PBEsol gives In-site Sn (next to 4 P) in In5N2P2As (I-4m2) (x_Sn = 20%) an a-axis lattice constant of 3.953 Å, a lattice parameter c of 27.93 Å, a mean dopant–neighbour distance over the 4 closest atoms of 2.519 Å and an atomic volume change ΔΩ/Ω0 of 1.714 %.

PET-OMat-S (machine-learned potential) predicts that V2W2S5Te3 (Cm) (remark: doubtful: it includes the strain energy of another functional's geometry) has a ΔEf of -0.6 eV atom⁻¹.

LDA gives the (100) surface of CaN2 (I4/mmm) (3.5 Å film) (remark: doubtful: it includes the strain energy of another functional's geometry) a surface formation energy of 0.8 J/m2.

LAK predicts that the (1 1 1) surface plane of potassium sulfide (K2S) (Fm-3m) (8.6 Å slab) (remark: doubtful: it includes the strain energy of another functional's geometry) has a surface formation energy of 0.2 J/m2.

PET-OMat-S (machine-learned potential) gives a neutral missing Al atom (next to 1 N) in AlIn2N2P (Cm) (supercell size: 36 atoms, reference: pure elements) a ΔEf of 5.2 eV.

PBEsol predicts that the (11-20) surface of InGaPSb (P3m1) (4.2 Å film) has a mean nearest-neighbor separation of 2.430 Å, a film thickness (nucleus to nucleus) of 3.215 Å and a smallest interatomic separation of 2.297 Å.

r2SCAN predicts that Ta-site W in tantalum titanium silicide (TaTi3Si4) (Pmmm) (1 of 4 replaced) has an average DOS within approximately ±0.4 eV of the Fermi level of 0.548 states/eV per atom.

r2SCAN gives W-site Ta in lead tungsten oxide (Pb2WO5) (C2/m) (1 of 4 replaced) an a-axis lattice constant of 13.94 Å, a lattice parameter b of 5.790 Å, a lattice parameter c of 7.317 Å, a mean dopant–neighbour distance over the 4 closest atoms of 1.855 Å and an atomic volume change ΔΩ/Ω0 of -2.930 %.

PW91 predicts that the (11-20) surface of SrPtAs (P63/mmc) (6.4 Å film) has an average DOS within approximately ±0.4 eV of the Fermi level of 0.878 states/eV per atom.

rVV10 gives PbSnGe2Se4 (Pm) a ΔEf of -0.4 eV atom⁻¹.

PBEsol gives Ta-site Hf in tantalum nitride (TaN) (P-6m2) (biaxial ε∥ = -2.4% on (0001), 25% Hf) an average DOS within approximately ±0.4 eV of the Fermi level of 0.323 states/eV per atom.

PBE predicts that the (1 1 0) surface plane of yttrium scandium indium nitride (YSc2In2N5) (C2/m) (9.4 Å slab) has an ionization potential (IP) of 4.0 eV.